Calculated properties

alpha-Mg₃Bi₂ [#164] was studied in r2SCAN+rVV10 with HSE06 band edges, where its p-type pinning level above the valence band edge equals -0.45 eV and its n-type doping limit (E_CBM − E_F) equals -0.36 eV.